1. MgPtAl (F-43m, #216): DFT-r2SCAN energy width of the hyperbolic regime 0.00 eV, CIE 1976 a,b chroma 8, CIELAB L* 90, redness (a*) 3, b* (yellowness/blueness) 7, lowest principal plasma energy 7.36 eV
2. α-gallium trifluoride: r2SCAN+U calculated band-gap energy 6.2 eV [lab value: band gap 9.8 eV]
3. Sn3SeS2 (P21/m): vdW-DF-cx volume per atom 24 A^3/atom
4. Tl2In2Te3 (R-3m, #166): r2SCAN+rVV10 net magnetic moment μ 0.0 Bohr magnetons per atom
5. RaGa2H (P3m1, #156): r2SCAN+rVV10 E_f -0.4 eV/atom
6. BaPb4S5 (I4/m): r2SCAN+rVV10 E_f -1.0 eV/atom
7. CeGaSbO6 (P312, #149): DFT-r2SCAN volume per atom 13 A^3/atom
8. SrGa (Pm-3m, #221), wavelength: 633, thickness: 10: DFT-r2SCAN redness (a*) 3, b* (yellowness/blueness) -2, CIE 1976 a,b chroma 3, fraction of incident solar radiation absorbed by a flat surface 34 %, luminous transmittance T_lum at a film thickness of 10 nm 32 %, energy width of the hyperbolic regime 0.00 eV
9. CuScCl4 (Cmcm, #63): DFT-HSE06 calculated Eg (direct) 2.74 eV
10. ZrSiI (P4/nmm, #129): r2SCAN+rVV10, for the best-conducting or the mean polarisation lowest plasmon resonance energy (max-conductivity or avg. polarization) 18.05 eV
11. SbO2F (C2/c, #15): DFT-HSE06 calculated band-gap energy 3.3 eV
12. Bi2ICl (C2/m), temperature: 600, bands: hse06, doping: 20: Boltzmann transport in two models of scattering (r2SCAN's bands fitted to HSE06's, with spin-orbit coupling) two-signed Seebeck coefficient S (T = 600 K) 0 uV/K